DFT results

Compound & Case & Functional & Remark & C_Q(⁶⁷Zn) [MHz] & Asymmetry of the EFG tensor \\
\hline
ZnO & N–Zn defect pair (N_O–Zn_i), charge +2, spin 1/2, about C1 symmetry, nucleus: Zn with 3 O at 1.85 to 2.20 Å, 1 N at 1.97 Å and 2 Zn at 2.48 to 2.67 Å, 1.97 Å from the atom with the most spin & HSE & the sign means little, as η is near 1 & 38.2 & 0.96 \\